Simulation summary

Q: What does rev-vdW-DF2 give for the band of the antisymmetric Hf-Cl stretch of Cl bonded to Hf (one mode per cell) at the reacting site after the step Ta-O-H* + HfCl4 → Ta-O-HfCl3* + HCl (earlier: TaCl5 binds at O-H and loses Cl as HCl, then H2O replaces the grafted group's Cl with OH, releasing HCl (four times)) on α-cristobalite SiO2(101) surface with 4.9 single silanol groups per nm² (computational cell 1.6 nm² in area) (remark: the product may have lower forms)?
A: The avg. bond length (stretching bonds) is 2.390 Å.

Task: estimate the PBEsol result for the band of the antisymmetric Al-O stretch of O bonded to three Al (one mode per cell) at the reacting site after the step O-SiMe3* + AlMe3 → O-AlMe2* + SiMe4 (earlier: SiMe3(NMe2) binds at O-H and loses NMe2 as HNMe2) on α-Al2O3(0001) (hydroxylated, bridging OH: 15.3 nm⁻²) (computational cell 1.4 nm² in area) (remark: the product may have lower forms).
Answer: avg. bond length (stretching bonds) 1.797 Å

Q: What does PBEsol give for the band of the antisymmetric N-H stretch of weakly hydrogen-bonded NH2 bonded to Hf and Si (the higher in wavenumber of 2 such; one mode per cell) at the reacting site after the step N-H* + N-HfCl3* → (N)2HfCl2* + HCl (earlier: HfCl4 binds at N-H and loses Cl as HCl) on β-Si3N4(0001) with 6.0 NH2 and 6.0 NH per nm² (1.5 nm² cell) (remark: another conformer than in r2SCAN+rVV10; the product may have lower forms)?
A: The avg. bond length (stretching bonds) is 1.025 Å.

Task: estimate the r2SCAN+rVV10 result for the band of the Si-O stretch of O bonded to Ga and Si (mixed with the scissor of SiH2 bonded to two O; one mode per cell) at the reacting site after the step O-SiH3* + H2O → O-SiH2(OH)* + H2 (earlier: SiH3(NiPr2) binds at O-H and loses NiPr2 as HNiPr2) on amorphous InGaZnO4 surface carrying 6.9 × 10¹⁴ OH/cm² (computational cell 1.2 nm² in area) (remark: one small patch, and a learned potential made the glass; the product may have lower forms).
Answer: avg. bond length (stretching bonds) 1.618 Å, k_∥ (Cartesian, interatomic, along the bond) 28.3 eV/Å² and proportion of the band due to the named motion 50 %

Task: estimate the PBEsol result for the band of the C-C stretch of CH bonded to two C and Ru (the lower in wavenumber of 2 such; one mode per cell) at the reacting site after the step RuCp2 → Ru(C5H5)* + C5H5* on clean Ir(111) (computational cell 1.0 nm² in area) (remark: the product may have lower forms).
Answer: avg. bond length (stretching bonds) 1.429 Å

Q: What does rev-vdW-DF2 give for the band of the symmetric Ru-O stretch of O bonded to C and three Ru (mixed with the motion of the slab's own bonds; skeletal bend at Ru bonded to O and 9 Ru; one mode per cell) at the reacting site before the step OMe* → O* + CH3* (earlier: OMe is adsorbed alone) on clean Ru(0001) (computational cell 1.0 nm² in area)?
A: The avg. bond length (stretching bonds) is 2.153 Å.